Simulation summary

crystal, symmetry, theory, net magnetic moment μ [μB/atom]
Nb4HSe8, P63/mmc, r²SCAN+rVV10, 0.0
Pd8KSe4Br8, P-4m2, r²SCAN, 0.0